Simulation summary

We ran PBEsol on cubic ZrCo2 (Fd-3m, No. 227) and found that its lowest optical phonon at the zone centre (negative if imaginary) is 106.0 cm⁻¹.
When IrIn2 (Fm-3m) is calculated with PBEsol, the lowest optical phonon at the zone centre (negative if imaginary) is 148.5 cm⁻¹.
When CsKOsO4 (I-4) is calculated with BLYP, the lowest optical phonon at the zone centre (negative if imaginary) is 59.34 cm⁻¹.
We ran MACE-MPA-0 (machine-learned potential) on CsNbO3 (R3m) and found that its lowest optical phonon at the zone centre (negative if imaginary) is 144.4 cm⁻¹.
When tetragonal CdCrRh2 (P4/mmm, No. 123) is calculated with PET-OMat-S (machine-learned potential), the lowest optical phonon at the zone centre (negative if imaginary) is 94.61 cm⁻¹.
We ran MACE-MPA-0 (machine-learned potential) on trigonal Hf5TaVC3 (P3m1, No. 156) and found that its lowest optical phonon at the zone centre (negative if imaginary) is -56.86 cm⁻¹.
We ran r2SCAN+D3(BJ) on triclinic C18H10F3NO6S4 (P-1, No. 2) (at p = 1 GPa) (remark: doubtful: the cell isn't fully relaxed) and found that its lowest optical phonon at the zone centre (negative if imaginary) is 17.81 cm⁻¹.
We ran PBEsol on cubic HfRhAgSn (F-43m, No. 216) and found that its lowest optical phonon at the zone centre (negative if imaginary) is 97.50 cm⁻¹.
When Ni3AgCuIn3 (Pmm2) is calculated with SevenNet-0 (machine-learned potential) (remark: doubtful: it relaxed to a cell whose proportions differ from the given one's by over 8%), the lowest optical phonon at the zone centre (negative if imaginary) is 40.54 cm⁻¹.
When orthorhombic Zn3Hg2S4Te (Imm2, No. 44) is calculated with Stillinger-Weber (force field), the lowest optical phonon at the zone centre (negative if imaginary) is 38.31 cm⁻¹.
When tetragonal Co2AgNi (P4/mmm, No. 123) is calculated with EAM (force field), the lowest optical phonon at the zone centre (negative if imaginary) is 129.6 cm⁻¹.
We ran MACE-MPA-0 (machine-learned potential) on triclinic CuAgP2O4 (P1, No. 1) and found that its lowest optical phonon at the zone centre (negative if imaginary) is 48.01 cm⁻¹.
We ran PBEsol on W2RuNi2Si4 (P3m1) and found that its lowest optical phonon at the zone centre (negative if imaginary) is 79.06 cm⁻¹.
When rhombohedral LaCrH6 (R-3m, No. 166) is calculated with MACE-MPA-0 (machine-learned potential) (remark: not the ground state), the lowest optical phonon at the zone centre (negative if imaginary) is 116.9 cm⁻¹.
We ran AM05 on Li3N (P6/mmm) (+2% biaxial strain in the (0001) plane) and found that its lowest optical phonon at the zone centre (negative if imaginary) is -34.84 cm⁻¹.
When triclinic C5H3ClN2O2 (P1, No. 1) (at p = 4 GPa) is calculated with r2SCAN+D3(BJ), the lowest optical phonon at the zone centre (negative if imaginary) is 80.49 cm⁻¹.
When tetragonal Ta4Pd (I4/m, No. 87) is calculated with MACE-MPA-0 (machine-learned potential), the lowest optical phonon at the zone centre (negative if imaginary) is 94.99 cm⁻¹.
We ran r2SCAN on TaPd2Au (I4/mmm) and found that its lowest optical phonon at the zone centre (negative if imaginary) is 111.1 cm⁻¹.
When rhombohedral K4CuCl5 (R3m, No. 160) is calculated with MACE-MPA-0 (machine-learned potential), the lowest optical phonon at the zone centre (negative if imaginary) is -120.6 cm⁻¹.
We ran PBEsol on cubic Rb2LiScH6 (Fm-3m, No. 225) and found that its lowest optical phonon at the zone centre (negative if imaginary) is 93.10 cm⁻¹.
When tetragonal Cs2SnCl3Br (I4mm, No. 107) is calculated with PBEsol, the lowest optical phonon at the zone centre (negative if imaginary) is 16.78 cm⁻¹.
We ran HSE06 on orthorhombic Y2FeNiGe4 (Amm2, No. 38) and found that its lowest optical phonon at the zone centre (negative if imaginary) is 42.14 cm⁻¹.
We ran PET-MAD-S 1.6 (machine-learned potential) on tetragonal Pb2Hg2ZnSe5 (I-4m2, No. 119) and found that its lowest optical phonon at the zone centre (negative if imaginary) is -33.80 cm⁻¹.
We ran PET-MAD-S 1.6 (machine-learned potential) on tetragonal BaCuTe2 (P4/nmm, No. 129) and found that its lowest optical phonon at the zone centre (negative if imaginary) is 32.32 cm⁻¹.
When tetragonal ordered CdSe0.5Te0.5 (P-4m2, No. 115) (uniaxially strained by +3% along [100]) is calculated with Stillinger-Weber (force field), the lowest optical phonon at the zone centre (negative if imaginary) is 86.65 cm⁻¹.
When Mg2Zn2TeS3 (Cm) is calculated with MACE-MPA-0 (machine-learned potential), the lowest optical phonon at the zone centre (negative if imaginary) is 57.38 cm⁻¹.
We ran rVV10 on triclinic C18H14O2S2 (P-1, No. 2) (at p = 4 GPa) and found that its lowest optical phonon at the zone centre (negative if imaginary) is 73.21 cm⁻¹.
We ran PET-OMat-S (machine-learned potential) on CaMgNiGa2 (P4/mmm) and found that its lowest optical phonon at the zone centre (negative if imaginary) is -27.15 cm⁻¹.
When orthorhombic V5AlC2 (Immm, No. 71) is calculated with PET-OMat-S (machine-learned potential), the lowest optical phonon at the zone centre (negative if imaginary) is 141.2 cm⁻¹.
We ran rVV10 on triclinic C50H60N4S2 (P-1, No. 2) (at p = 4 GPa) (remark: doubtful: the cell isn't fully relaxed) and found that its lowest optical phonon at the zone centre (negative if imaginary) is 45.11 cm⁻¹.
When YUO4 (I41/amd) is calculated with PBEsol, the lowest optical phonon at the zone centre (negative if imaginary) is 130.0 cm⁻¹.
When tetragonal Na3Mg4Y (P4/mmm, No. 123) is calculated with r2SCAN, the lowest optical phonon at the zone centre (negative if imaginary) is 42.85 cm⁻¹.